{"formula": "carbon (C)", "sg": "Fd-3m, no. 227", "case": "Zn_{C}, charge +1, spin 3/2, about Td symmetry, nucleus: C with 4 C at 1.53 to 1.54 Å, 2.33 Å from the atom with the most spin, mean of 12 alike", "xc": "HSE06", "isotropic ¹³C hyperfine coupling a [MHz]": 8.02, "axial ¹³C hyperfine coupling b (A∥ = a + 2b) [MHz]": 1.92, "net spin on the atom (in its Voronoi cell) [electrons]": 0.040, "net s spin on the atom (in its PAW sphere) [electrons]": 0.004, "net p spin on the atom (in its PAW sphere) [electrons]": 0.028}
{"formula": "3C-silicon carbide", "case": "Au_{Si}, 3C polytype, charge 0, spin 3/2, about Td symmetry, nucleus: C with 3 Si at 1.85 Å and 1 Au at 2.12 Å, 2.12 Å from the atom with the most spin, mean of 4 alike", "xc": "HSE06", "isotropic ¹³C hyperfine coupling a [MHz]": 12.1, "axial ¹³C hyperfine coupling b (A∥ = a + 2b) [MHz]": 10.8, "net spin on the atom (in its Voronoi cell) [electrons]": 0.396, "net s spin on the atom (in its PAW sphere) [electrons]": 0.012, "net p spin on the atom (in its PAW sphere) [electrons]": 0.210}